1. P$_2$S$_6$SnSr in #4: hybrid DFT (HSE06) computed smallest valence-to-conduction band separation at the same k-point 3.20 eV, computed band-gap energy (incl. SOC) 3.13 eV
2. BrSeY in #59: r2SCAN+rVV10, averaged at 300 K mean hole effective mass m$_h$* 0.82 m₀
3. Nb2N in Pnnm: DFT (r2SCAN) V/N 13.5 Å³/atom
4. barium magnesium telluride (Ba$_4$Mg$_{21}$Te$_5$) in #150: r2SCAN+rVV10 net magnetic moment μ 0.00 μ_B/atom
5. NaLa(SO$_4$)$_2$·H$_2$O in #152: DFT (r2SCAN) net magnetic moment μ 0.00 μ_B/atom
6. yttrium nickel copper silicide (Y$_4$NiCu$_3$Si$_4$) in #187, wavelength: 633, thickness: 10: PBEsol, for the best-conducting or the mean polarisation (remark: above a zero of ε1 at 0.36 eV that is too damped to count) lowest plasmon energy (best-conducting or mean polarization) 14.86 eV
7. yttrium nickel nitride (YNiN) in #131: DFT (r2SCAN) net magnetic moment μ 0.00 μ_B/atom
8. K4PtH6 in R-3m: DFT (r2SCAN) V/N 26.4 Å³/atom